* Ca2Mn3O8 in No. 12: hybrid DFT (HSE06) (remark: not the ground state) average distance from Mn to its 4 nearest neighbors 1.870 Å
* MnCu3O4 in No. 69: DFT (r2SCAN) average distance from Mn to its 4 nearest neighbors 1.902 Å